Within r²SCAN+U, Na₃Ti₂VO₆ [#2] is found to have a hole mass (at 4° from [01−1]) of 33 m_e.